We ran HISS on the F-H pair (F_{O}–H_{i}) in ordered Hf0.5Zr0.5O2 (Pc, monoclinic) (on the O site with 1 Hf + 2 Zr neighbours at a mean 2.11 Å, net spin 1 μB at charge +1 and 0 μB at charge 0, in a metastable form at charge +1) (remark: one charge is never the lowest (negative U)) and found that its mass-weighted lattice relaxation ΔQ between the +1 and 0 charge states is 3.41 amu^½ Å and its maximum atomic displacement between charge states +1 and 0 is 0.55 angstrom.

We ran HSE on Be on Si's site next to Ti on Si's site in 4H-SiC (P63mc) (4H polytype, charge -1, spin 1/2, on the hexagonal site of Si and the quasi-cubic site of Si, about C1 symmetry, nucleus: Si with 4 C at 1.86 to 1.90 Å, 1.86 Å from the atom with the most spin, the 3rd highest in isotropic coupling's size of 3 such) (remark: the isotropic part lacks core polarization) and found that its weakest principal silicon-29 hyperfine coupling is 23.5 MHz, its intermediate-magnitude principal value of the ²⁹Si hyperfine tensor is 23.9 MHz and its ²⁹Si principal hyperfine coupling constant of largest magnitude is 25.7 MHz.

When an isolated Co adatom on Ag(111) under 1.5% biaxial compressive strain is calculated with GGA-PBEsol (remark: the same calculation in r2SCAN+rVV10 missed its lab check on metal adatoms), the Eb of the adatom relative to the free atom (negative = bound) is -2.750 eV.

We ran rev-vdW-DF2//r2SCAN+rVV10 on the ligand transfer F* + SiBr4 → Br* + SiFBr3, which hands Br to a top Al atom (originally bonded to 6 F) on alpha-AlF3 (01-12), 6-fold coordinated site (1.92 nm² cell) (remark: not checked against measurements) and found that its pre-reaction adsorption energy, negative for a bound state is -0.46 eV, its reaction energy at infinite separation of both reactants and products is -0.10 eV, its ΔE_rxn (separated reactants → adsorbed products, before desorption) is -0.55 eV and its desorption energy of the product molecule is 0.45 eV.

We ran rev-vdW-DF2 on CH3OH* → CH3* + OH* on the Ru(10-15) surface with 1.8 (EtCp) nm⁻² preadsorbed (1.69 nm² cell) (remark: this method missed its lab check on clean surfaces' barriers; any barrier to entering the layer is left out; only an estimate, as no saddle converged) and found that its ETS relative to the gas-phase reactant is -0.26 eV.

We ran RPBE on r2SCAN+rVV10 geometries on a hexagonal wurtzite Ga0.67Sc0.33N(0001) slab between the Si-terminated (111) surfaces of two NiSi2 electrodes shorted together (8 cation planes thick, ordered alloy with zigzag chains of the rarer cation, fluorite-type NiSi2 strained to fit the film, abrupt single-domain model) (remark: the same calculation in r2SCAN+rVV10 missed its lab check; includes any change in the interface's bonding) and found that its change in electron Schottky barrier height on polarization reversal (P away from minus toward the electrode) is 0.08 eV.

When P21/c monoclinic Hf0.5Zr0.5O2 with cation-site Gd (12.5%) and anion-site F (6.25%) (stress-free, one quasi-random Hf14Zr14Gd4O60F4 cell) is calculated with LDA, the mean static dielectric constant at fixed strain is 17.7, the smallest principal value of εr^S (static) is 14.9, the intermediate principal low-frequency dielectric constant at constant strain, ionic plus electronic is 18.5 and the largest principal static εr at constant strain is 19.6.

When an O atom (neighbours Ga at 1.84 Å (which has 4 O), Ga at 1.87 Å (4 O), Zn at 1.99 Å (3 O); 3.4 Å from the defect) at an O vacancy (charge +1; the missing O was bonded to 2 Ga and 2 Zn; nearest metals Zn at 1.8 Å, Zn at 1.8 Å, Ga at 2.1 Å, Ga at 2.4 Å and Ga at 3.5 Å) in amorphous Ga-Zn oxide (Ga:Zn = 2:1) is calculated with LAK on r2SCAN geometries (remark: not checked against measurements; a learned potential made the glass; this form is never the stable one in HSE06), the isotropic ¹⁷O hyperfine constant a_iso is -47.8 MHz, the ¹⁷O HFC tensor principal value of least magnitude is -40.4 MHz, the intermediate-magnitude principal value of the ¹⁷O hyperfine tensor is -40.7 MHz and the ¹⁷O hyperfine coupling Azz (largest-magnitude principal value) is -62.2 MHz.

We ran r2SCAN molecular dynamics on one impact of a neutral 25 eV Ar atom on 1L-WS2 (incident along the normal, aimed at a point 0.1 Å from the highest W atom, on a line that passes 1.77 Å from S at the top and 1.80 Å from S at the top, slab at 0 K) (remark: not checked against measurements; one trajectory, not a mean) and found that its reflected Ar kinetic energy is 6.78 eV, its scattered Ar energy normalized to its incident energy is 27.1 %, its exit angle of the scattered Ar from the surface normal is 2 deg and its angle through which the reflected Ar projectile is deflected from its original direction is 178 deg.

When substitutional Se (Se_{C}) in C (Fd-3m, cubic) (charge -1, spin 1/2, about Cs symmetry, nucleus: C with 4 C at 1.52 to 1.56 Å, 2.54 Å from the atom with the most spin) is calculated with PBEsol on HSE06 geometries (remark: this charge is never the stable one; probably depends on the cell's size), the isotropic ¹³C hyperfine coupling constant is 38.0 MHz, the ¹³C anisotropic hyperfine parameter b (A∥ = a + 2b) is 0.50 MHz and the atomic spin population (Voronoi partitioning) is 0.013 electrons.

When Nb replacing Ta (Nb_{Ta}) in ferroelectric TaLiO3 (R3c, rhombohedral) (in the growth that favours it most, with chemical potentials relative to the elements of -7.72 eV for Nb and -8.46 eV for Ta) is calculated with r2SCAN with HSE06 band edges (remark: not checked against measurements), the charge-state +3 formation energy (EF at the VB maximum) is -2.53 eV, the charge-state +2 formation energy (EF at the VB maximum) is -1.59 eV, the charge-state 0 formation energy (EF at the VB maximum) is 0.02 eV, the charge-state -1 formation energy (EF at the VB maximum) is 4.89 eV and the E_form (EF at midgap) is 0.02 eV.

We ran PBEsol on HSE06 geometries on the In-vacancy pair (In_{Ga}–V_{O}) in β-Ga2O3 (C2/m, monoclinic) (charge +1, spin 1/2, on the Ga site with 4 O at a mean 1.84 Å and the O site with 3 Ga at a mean 1.91 Å, about Cs symmetry, nucleus: O with 4 Ga at 1.92 to 2.08 Å, 3.99 Å from the atom with the most spin) (remark: this charge is never the stable one; the sign means little, as η is near 1) and found that its oxygen-17 quadrupole coupling constant (QCC) is -2.36 MHz.